At the DFT-HSE06 level, the yttrium magnesium rhodium oxide Y$_{2}$MgRhO$_{6}$ (space group No. 14) shows a calculated smallest valence-to-conduction band separation at the same k-point of 1.66 eV.